First-principles data

SCAN gives a vanadium-on-Ti substitution in Hf₃TiN₄ [Pm3̄m] (on 1 of 4 sublattice sites) (remark: doubtful: it includes the strain energy of another functional's geometry) a ΔE_sub of 1.73 eV.
DFT (r2SCAN) predicts that a C-on-O substitution in CsOs₂O₆ [I4₁/amd] (on 1 of 24 sublattice sites) has a ΔE_sub of 3.72 eV.
r2SCAN+D3(BJ) gives La substituting for Mg in MgZn2O3 [Pmm2] (1 in 8) a ΔE_sub of 0.13 eV.
PBE+D3(BJ) gives Ta substituting for Nb in NbWS4 [P-6m2] (1 in 4) a ΔE_sub of 0.00 eV.
DFT (PBEsol) predicts that an Al-on-Si substitution (site 2 of 2) in Ge₃Si [P3m1] (on 1 of 8 sublattice sites) has a ΔE_sub of 0.24 eV.
DFT (r2SCAN) gives a K-on-Ba substitution in Ba₃P [P3̄1m] (on 1 of 18 sublattice sites) a ΔE_sub of 0.55 eV.
DFT (LDA) predicts that N substituting for C (site 6 of 6) in TiSiC2 [P3m1] (1 in 24) (remark: doubtful: it includes the strain energy of another functional's geometry) has a ΔE_sub of -3.14 eV.
DFT (PBEsol) predicts that a Cl-on-O substitution in tetragonal rutile stannic oxide ((001)-oriented, in-plane biaxial strain of -0.8%, 1 of 16 sites doped) has a ΔE_sub of 3.98 eV.
DFT (PBE) predicts that a Ga-on-Si substitution (site 4 of 4) in silicon dioxide (SiO₂) [P1] (on 1 of 8 sublattice sites) has a ΔE_sub of 5.55 eV.
SCAN predicts that Zr substituting for Al in In3AlO6 [R3] (1 in 4) (remark: doubtful: it includes the strain energy of another functional's geometry) has a ΔE_sub of -0.27 eV.
PW91 predicts that a C-on-N substitution (next to 3 Sc and 3 Y) in YScAlN₃ [P3m1] (on 1 of 12 sublattice sites) (remark: doubtful: it includes the strain energy of another functional's geometry) has a ΔE_sub of 3.89 eV.
PET-OMat-S (machine-learned potential) predicts that a Ga-on-Si substitution in Si₄GeC₃ [P4̄3m] (on 1 of 16 sublattice sites) has a ΔE_sub of 0.78 eV.
DFT (PBEsol) predicts that a Mn-on-Co substitution in TaNbCo₄ [F4̄3m] (on 1 of 16 sublattice sites) has a ΔE_sub of -0.06 eV.
DFT (PBEsol) predicts that a Zr-on-Y substitution in lanthanum yttrium oxide (LaYO₃) [P3m1] (on 1 of 6 sublattice sites) has a ΔE_sub of 2.06 eV.
DFT (PBE) gives As substituting for Sb (next to 2 Ga and 2 In) in InGaSb2 [P1] (1 in 18) (remark: doubtful: it includes the strain energy of another functional's geometry) a ΔE_sub of -0.18 eV.
DFT (LDA) gives a C-on-H substitution in fluorite-type niobium dihydride [Fm3̄m] (on 1 of 16 sublattice sites) (remark: doubtful: it includes the strain energy of another functional's geometry) a ΔE_sub of 2.31 eV.
PET-OMat-S (machine-learned potential) predicts that a Ge-on-P substitution (site 3 of 4) in In₅P₄As [Cm] (on 1 of 12 sublattice sites) has a ΔE_sub of 1.24 eV.
PBE+D3(BJ) predicts that Cl substituting for Se in HfSe2 [P-3m1] (under -0.75% of biaxial strain in the (0001) plane, 1 in 18) has a ΔE_sub of -0.65 eV.
PBE+D3(BJ) gives a Br-on-Se substitution (site 1 of 2) in gamma-gallium(II) selenide ((0001)-oriented, in-plane biaxial strain of +2%, 1 of 14 sites doped) a ΔE_sub of 0.97 eV.
PET-OMat-S (machine-learned potential) predicts that a Sn-on-Al substitution in Heusler VMn₂Al (on 1 of 8 sublattice sites) has a ΔE_sub of 1.27 eV.
DFT (PBE) gives a Nb-on-Ta substitution in VTaC₂ [R3̄m] (on 1 of 7 sublattice sites) a ΔE_sub of 0.08 eV.
rev-vdW-DF2 predicts that a Fe-on-W substitution in WMoTe₄ [P6̄m2] (on 1 of 4 sublattice sites) has a ΔE_sub of 0.91 eV.
PET-MAD-S 1.6 (machine-learned potential) predicts that Ge substituting for As in Al2PAs [P-4m2] (1 in 8) has a ΔE_sub of 2.18 eV.
rev-vdW-DF2 gives a Sb-on-Sn substitution in α-stannous oxide [P4/nmm] (on 1 of 16 sublattice sites) a ΔE_sub of 1.12 eV.
MACE-MPA-0 (machine-learned potential) predicts that a Sb-on-Te substitution (9-fold site) in TaW₃S₆Te₂ [P3m1] (on 1 of 6 sublattice sites) (remark: doubtful: it includes the strain energy of another functional's geometry) has a ΔE_sub of 0.31 eV.
PET-OMat-S (machine-learned potential) predicts that a Sn-on-Ga substitution in A15 Nb₃Ga (on 1 of 8 sublattice sites) has a ΔE_sub of 0.07 eV.
PET-MAD-S 1.6 (machine-learned potential) predicts that a Cs-on-Rb substitution in vacancy-ordered double perovskite rubidium hexabromotellurate [Fm3̄m] (on 1 of 8 sublattice sites) has a ΔE_sub of -0.26 eV.
PET-OMAD-S (machine-learned potential) gives a Si-on-Ga substitution in LiAg₂Ga [Fm3̄m] (on 1 of 8 sublattice sites) a ΔE_sub of 0.34 eV.
MACE-MPA-0 (machine-learned potential) gives a Bi-on-W substitution in WMoS₂Te₂ [P3m1] (on 1 of 4 sublattice sites) (remark: doubtful: it includes the strain energy of another functional's geometry) a ΔE_sub of 3.37 eV.
DFT (PBE) gives a B-on-C substitution in Zr₄Al₂CS [P3̄m1] (on 1 of 4 sublattice sites) (remark: doubtful: it includes the strain energy of another functional's geometry) a ΔE_sub of 1.16 eV.
DFT (PBE) gives a C-on-Ge substitution (next to 4 Ge) in SiGe₇ [P4̄3m] (on 1 of 56 sublattice sites) a ΔE_sub of 2.22 eV.
DFT (PBEsol) gives a vanadium-on-Ti substitution in titanium mononitride (TiN) (on 1 of 16 sublattice sites) a ΔE_sub of 1.49 eV.